Simulation summary

Task: estimate the rev-vdW-DF2 result for SiH3(NEt2) adsorbed on Ir(111), with a quarter layer of O in fcc hollows (2×2) (molecular adsorption, coverage 0.98 nm⁻²) (remark: at best metastable, as a reacted form is lower in r2SCAN+rVV10).
Answer: shortest bond length between an H atom of the adsorbate and an Ir atom of the surface 1.86 Å